Crystal; Theory; Remark; Upper-limit estimate of log10(k_∞ / s⁻¹) at T = 200 °C; Upper-limit estimate of log10(k_∞ / s⁻¹) at T = 300 °C; Upper-limit estimate of log10(k_∞ / s⁻¹) at T = 400 °C
gas-phase reaction HfCp(NH2)3 → HfCp(NH2)2 + NH2; a collision-limit estimate on r2SCAN-D4//PBE0-D3(BJ); not checked against measurements; -25.9; -18.2; -12.8